Computed values

hexagonal Ca$_3$MnN$_3$ (space group P6$_3$/m, #176) by r²SCAN + spin-orbit coupling → magnetic anisotropy constant K -0.26 MJ/m³, MCA energy -0.18 meV per magnetic atom